crystal & symmetry & method & B$_0$ [GPa] \\
\hline
MgSeO$_4$ & I$\bar{4}$ & SevenNet-l3i5+D3(BJ) (machine-learned potential) & 10 \\